Simulation summary

| compound | space group | system | method | remark | energy of formation [eV] |
|---|---|---|---|---|---|
| C15 Mn2Zr | - | neutral manganese vacancy (V_Mn), Zr-rich limit, 24-atom supercell | SevenNet-l3i5 (machine-learned potential) | - | 1.65 |
| RhLaGe3 | Fmm2 | neutral germanium on the rhodium site (Ge_Rh), +1.2% biaxial strain in the (110) plane of the ordered structure, 25-atom supercell, referenced to the pure elements | DFT-PBEsol | - | 2.91 |
| ordered WSe0.25Te1.75 | P3m1 | neutral tungsten vacancy (V_W) (site 4 of 4), pure-element reservoirs, 36-atom supercell | SevenNet-l3i5 (machine-learned potential) | doubtful: it includes the strain energy of another functional's geometry | 1.89 |
| ordered Hf0.75Zr0.25C | Pmmm | neutral hafnium vacancy (V_Hf) (site 1 of 2), pure-element reservoirs, 32-atom supercell | DFT-PBEsol | doubtful: it includes the strain energy of another functional's geometry | 9.54 |
| Zr4HfC2N3 | Cm | neutral zirconium vacancy (V_Zr) (site 3 of 4), pure-element reservoirs, 30-atom supercell | PET-OMat-S (machine-learned potential) | - | 4.38 |
| Ta5As4 | I4/m | neutral arsenic vacancy (V_As), As-rich limit, 27-atom supercell | DFT-PBE | doubtful: it includes the strain energy of another functional's geometry | 3.02 |
| ZrSi2 | Cmcm | neutral Zr vacancy, 30-atom cell, Si-rich | DFT (r2SCAN) | - | 2.05 |
| In3GaO6 | R3 | neutral In vacancy (site 2 of 3), 40-atom cell, from the pure elements | SevenNet-0 (machine-learned potential) | - | 7.84 |
| Ga4TeSe2S | P3m1 | neutral tellurium vacancy (V_Te), pure-element reservoirs, 32-atom supercell | PBE+D3 | doubtful: it includes the strain energy of another functional's geometry | 1.48 |
| cubic zirconium carbide | - | neutral zirconium vacancy (V_Zr), C-rich limit, 32-atom supercell | DFT (LDA) | doubtful: it includes the strain energy of another functional's geometry | 7.80 |
| zirconium trichloride (ZrCl3) | P63/mcm | neutral native zirconium interstitial (Zr_i), Zr-rich limit, 24-atom supercell | DFT (LDA) | doubtful: it includes the strain energy of another functional's geometry | 1.15 |
| β-sodium disulfide | - | neutral sodium vacancy (V_Na) (site 2 of 2), 32-atom supercell at +1% equibiaxial strain parallel to (0001), Na-rich growth conditions | DFT-PBEsol | - | 2.30 |
| Ti3C2Si | P63/mmc | neutral C vacancy, 48-atom cell, from the pure elements | DFT (r2SCAN) | doubtful: it includes the strain energy of another functional's geometry | 2.56 |
| AlIn2Sc2N5 | Imm2 | neutral scandium vacancy (V_Sc) (site 2 of 2), pure-element reservoirs, 30-atom supercell | PET-OMat-S (machine-learned potential) | - | 8.38 |
| Si3Ge5 | Pmm2 | neutral Ge vacancy (site 3 of 4), under +0.75% of biaxial strain in the (100) plane ({110} on the underlying cubic axes), 32-atom cell, Ge-rich | PET-OMAD-S (machine-learned potential) | - | 2.81 |
| Ge7Si3 | Cm | neutral Li interstitial, 30-atom cell, Ge-rich | PET-OMat-S (machine-learned potential) | - | 0.01 |
| cubic BaSnO3 | Pm-3m | neutral Ba vacancy, 40-atom cell, from the pure elements | PBE+D3(BJ) | doubtful: it includes the strain energy of another functional's geometry | 9.19 |
| ordered Ba0.2Sr0.8 | R-3m | neutral strontium vacancy (V_Sr) (next to 3 Ba and 9 Sr), Sr-rich limit, 35-atom supercell | SevenNet-l3i5 (machine-learned potential) | - | 0.17 |
| Si3C | P-4m2 | neutral carbon vacancy (V_C), Si-rich limit, 32-atom supercell | BLYP | doubtful: it includes the strain energy of another functional's geometry | 2.58 |
| AlGa4PAs4 | Cm | neutral phosphorus on the arsenic site (P_As) (site 1 of 4), pure-element reservoirs, 30-atom supercell | SevenNet-l3i5 (machine-learned potential) | - | -0.25 |
| Ge2SSe | Pmn21 | neutral S-on-Se antisite, 32-atom cell, from the pure elements | DFT (LDA) | doubtful: it includes the strain energy of another functional's geometry | -0.23 |
| SnGaTe2 | P4/mmm | neutral gallium vacancy (V_Ga), pure-element reservoirs, 32-atom supercell | DFT (r2SCAN) | doubtful | 0.19 |
| NbTaSSe3 | P3m1 | neutral selenium vacancy (V_Se) (site 1 of 6), pure-element reservoirs, 36-atom supercell | PBE+D3(BJ) | - | 2.52 |
| Ni3PtSi4 | Pmc21 | neutral nickel on the silicon site (Ni_Si) (site 3 of 4), pure-element reservoirs, 32-atom supercell | DFT (r2SCAN) | doubtful: it includes the strain energy of another functional's geometry | 1.16 |
| Ga2In2Se3Te | P3m1 | neutral gallium vacancy (V_Ga) (site 2 of 2), -3% biaxial strain in the (0001) plane of the ordered structure, 32-atom supercell, referenced to the pure elements | PBE+D3(BJ) | - | 1.73 |
| enargite-type copper thiophosphate | - | neutral copper vacancy (V_Cu) (site 2 of 2), pure-element reservoirs, 32-atom supercell | PET-OMat-S (machine-learned potential) | - | 0.13 |
| ordered ZnS0.5Se0.5 | C222 | neutral selenium vacancy (V_Se), biaxial ε∥ = +0.75% in (110) ({100} in cubic indices), 32 atoms/cell, μi from the pure elements | rSCAN | doubtful: it includes the strain energy of another functional's geometry | 4.04 |
| calcite-type iron borate | - | neutral boron vacancy (V_B), pure-element reservoirs, 40-atom supercell | DFT-PBE | doubtful | 6.51 |
| Pb2Al2La | P-3m1 | neutral aluminum vacancy (V_Al), pure-element reservoirs, 30-atom supercell | SevenNet-l3i5 (machine-learned potential) | - | -0.13 |
| ordered Ge1.5Si1.5N4 | Cc | neutral nitrogen vacancy (V_N) (site 2 of 8), pure-element reservoirs, 28-atom supercell | MACE-MPA-0 (machine-learned potential) | - | 3.81 |
| lithium aluminum hydride (LiAlH4) | Cmm2 | neutral hydrogen vacancy (V_H) (site 1 of 2), in-plane strain: +0.75% biaxial, plane: (110), cell size: 48 atoms, μi = μi(pure element) | DFT-PBEsol | - | 0.85 |
| Hf2GeSiO8 | I-4m2 | neutral oxygen vacancy (V_O) (next to 1 Si), pure-element reservoirs, 36-atom supercell | MACE-MPA-0+D3(BJ) (machine-learned potential) | - | 5.66 |